DFT results

BiGaAg6 in Pmm2, -2.25% (001) biaxial strain; GGA-PBE; d_max from Ga to its first coordination shell: 3.093 angstrom; strain perpendicular to the (001) plane: 2.978 %